PuGa (space group R-3m) by WC (remark: not the ground state; doubtful: it includes the strain energy of another functional's geometry) → energy relative to the I4/mmm structure 231.6 meV/atom